{"compound": "Cr₅Ir", "space_group": "P4/mmm", "method": "PBEsol+DMFT", "largest lasting moment of a d shell in the paramagnet [μB]": 0.412, "largest instantaneous moment of a d shell [μB]": 2.025}
{"compound": "Ti₆C₅O(010) slab", "space_group": "C2/m", "system": "9.1 Å thick", "method": "HSE06", "theoretical band gap [eV]": 0.0}